Formula & Symmetry & Theory & E$_{form}$ [eV/atom] \\
\hline
Sc2S2Se & Immm & PET-MAD-S 1.6 (machine-learned potential) & -2.13 \\